When tetragonal ordered Ga0.5Al0.5As [P-4m2, tetragonal] (under +5.4% shear between [100] and [001]) is calculated with PBEsol, the hole conductivity effective mass (directional harmonic mean) is 0.151 m₀, the strain energy E_s is 10.94 meV atom⁻¹ and the τ is 2.850 GPa.

We ran PBEsol on monoclinic Sr2Bi2O2Se3 [C2/m, monoclinic] (-1.5% (001) biaxial strain) and found that its hole conductivity effective mass (directional harmonic mean) is 0.374 m₀, its strain energy E_s is 3.611 meV atom⁻¹ and its average in-plane stress (tensile positive) is -1.553 GPa.

When CaC2 [P-1] is calculated with PBEsol, the hole conductivity effective mass (directional harmonic mean) is 2.179 m₀.

When tetragonal CdInGaGeN4 [I-4, tetragonal] (-3% strain applied along the [100] axis) is calculated with r²SCAN, the hole conductivity effective mass (directional harmonic mean) is 0.310 m₀, the strain energy E_s is 4.947 meV atom⁻¹ and the stress along the uniaxial loading direction (positive for tension) is -3.731 GPa.

When Mg2AlBiO6 [R3] is calculated with vdW-DF2 (remark: doubtful), the hole conductivity effective mass (directional harmonic mean) is 2.231 m₀.

When SrMoO4 [I41/a] (at 16 GPa) is calculated with TASK (remark: doubtful), the hole conductivity effective mass (directional harmonic mean) is 2.797 m₀.

We ran rVV10 on rhombohedral CB4Cl6O [R3m, rhombohedral] (remark: doubtful) and found that its hole conductivity effective mass (directional harmonic mean) is 5.541 m₀.

When orthorhombic aluminium tetraoxycarbide [Cmc21, orthorhombic] is calculated with PBEsol (remark: doubtful), the hole conductivity effective mass (directional harmonic mean) is 5.278 m₀.

When rhombohedral Zn4Be3S6Se [R3m, rhombohedral] is calculated with PBEsol, the hole conductivity effective mass (directional harmonic mean) is 0.512 m₀.

We ran HSE06 on monoclinic SrGe5Te6 [C2/m, monoclinic] (with the lattice vectors of SrSn5Te6) (remark: doubtful) and found that its hole conductivity effective mass (directional harmonic mean) is 0.431 m₀.

We ran rev-vdW-DF2+SOC on hexagonal LaHI2 [P63/mmc, hexagonal] and found that its hole conductivity effective mass (directional harmonic mean) is 2.918 m₀.

When tetragonal RbCdCl2Br [P4/mmm, tetragonal] (+2% strain applied along the [001] axis) is calculated with PBEsol (remark: doubtful), the hole conductivity effective mass (directional harmonic mean) is 0.537 m₀.

When monoclinic AlBiO3 [C2/m, monoclinic] (+2% biaxial strain in (001), no Poisson relaxation) is calculated with PBEsol (remark: doubtful), the hole conductivity effective mass (directional harmonic mean) is 2.486 m₀.

When orthorhombic Na2CdSiSeS3 [Cmm2, orthorhombic] is calculated with r²SCAN, the hole conductivity effective mass (directional harmonic mean) is 1.017 m₀ and the energy per atom referenced to the Cm atomic arrangement is 1.623 meV atom⁻¹.

When orthorhombic Ag3BrI2 [Imm2, orthorhombic] is calculated with TASK, the hole conductivity effective mass (directional harmonic mean) is 0.582 m₀.

We ran r²SCAN on CdZn5Se4Te2 [P31m] (-1.6% biaxial strain in the (0001) plane) and found that its hole conductivity effective mass (directional harmonic mean) is 0.296 m₀, its strain energy E_s is 5.176 meV atom⁻¹ and its average in-plane stress (tensile positive) is -1.956 GPa.